Computed values

According to transition-state theory on HSE06-D3(BJ)//r²SCAN+rVV10, the reaction O-H* + Hf(OiPr)4 → O-Hf(OiPr)3* + iPrOH (Hf(OiPr)4 = tetraisopropoxohafnium) at a full inhibitor layer of bis(dimethylamino)dimethylsilane (bound by SiMe2(NMe2)2 + H* → SiC4H12N* + C2H7N; 1.7 per nm²) on a-HfO2 slab with 6.7 surface OH per nm² (in-plane cell area 1.19 nm², pressure of the gas 10 Pa) (remark: not checked against measurements; a surface atom is drawn up, over an unknown barrier; crowded by its periodic images; from a constrained structure, not a true saddle; one patch of a glass that a learned potential made; the top may be a constrained point on the way into the layer; with estimated vibrations) has an Arrhenius activation energy at 250 °C, relative to the adsorbed state of 1.36 eV and a log10 of the surface reaction rate constant relative to the adsorbed state, k in s⁻¹, T = 250 °C of -1.8.